Computed values

Ni9Sn2Sb (space group P4/mmm), Pt substituting for Ni (site 4 of 4), 1 in 36 by r²SCAN -> unit-cell parameter a 3.698 Å, c lattice constant 11.12 Å, doped-site bond distance d_avg, averaged over the 12 nearest neighbours 2.668 Å, relative change in mean atomic volume 1.005 %
Ni6Pt5Mn (space group Cmmm, no. 65) by PET-OMat-S (machine-learned potential) -> shear modulus (VRH average) 83.07 GPa, VRH Young's modulus 213.0 GPa, Poisson's ratio (Voigt–Reuss–Hill average) 0.282, polycrystalline longitudinal sound velocity 4.327 km/s, transverse acoustic velocity vT in polycrystalline form 2.384 km/s, Debye temperature from elastic wave velocities 335.6 K
Cu3TiO4(010) slab (space group Cm, no. 8), 4.4 Å film by r²SCAN -> work function φ 5.10 eV
SrPd3CuB (space group P6/mmm), neutral Pd vacancy, 36-atom cell, from the pure elements by GGA-PBEsol -> defect formation enthalpy ΔHf 2.36 eV